Calculated properties

[r2SCAN] HfV8Mo3 (space group P3m1), Ta-for-vanadium substitution (site 4 of 4), 1/24 substitution: density of states within about 0.4 eV of the Fermi level = 0.743 states/eV per atom
[TPSS] delta-AuSn: density of states within about 0.4 eV of the Fermi level = 0.345 states/eV per atom
[PBEsol] La8RhGe5 (space group I-4), neutral Rh antisite on the La site (9-fold site), calculated in a cell of 28 atoms: density of states within about 0.4 eV of the Fermi level = 0.703 states/eV per atom
[r2SCAN] Mn3Fe9CoNi2 (space group Cm): density of states within about 0.4 eV of the Fermi level = 0.719 states/eV per atom, spin polarisation near the Fermi level = -55.92 %, largest spin moment on one atom = 3.491 μB
[r2SCAN] ZnHgBa4Cu2O8 (space group I4/mmm): density of states within about 0.4 eV of the Fermi level = 0.098 states/eV per atom, energy of mixing from HgBa2CuO4 and ZnBa2CuO4 in the P4/mmm structure = 1.304 meV/atom
[r2SCAN] Rb2AcOsO6 (space group Fm-3m): density of states within about 0.4 eV of the Fermi level = 0.506 states/eV per atom
[r2SCAN] SrZn2Al6 (space group P4/mmm), Ba substituting for Sr, 1 in 4 (remark: doubtful): density of states within about 0.4 eV of the Fermi level = 0.394 states/eV per atom
[PBEsol] CrRh6Sn (space group P4/mmm), neutral Sn-site vacancy, calculated in a cell of 32 atoms: density of states within about 0.4 eV of the Fermi level = 1.032 states/eV per atom, spin polarisation near the Fermi level = 10.34 %, net spin moment of the cell = 2.543 μB, largest spin moment on one atom = 1.248 μB
[LDA] ScPtZn (space group P-62m): density of states within about 0.4 eV of the Fermi level = 0.672 states/eV per atom
[PBEsol] ZrMnFeP2 (space group I-4m2), neutral P antisite on the Mn site, calculated in a cell of 25 atoms: density of states within about 0.4 eV of the Fermi level = 0.578 states/eV per atom
[vdW-DF-C09] LaAuCu4 (space group F-43m), Ag-for-Au substitution, 1/4 substitution: density of states within about 0.4 eV of the Fermi level = 0.453 states/eV per atom
[r2SCAN] IrRh5Sn8 (space group P-1): density of states within about 0.4 eV of the Fermi level = 0.486 states/eV per atom, energy of mixing from Rh3Sn4 and Ir3Sn4 in the C2/m structure = -3.554 meV/atom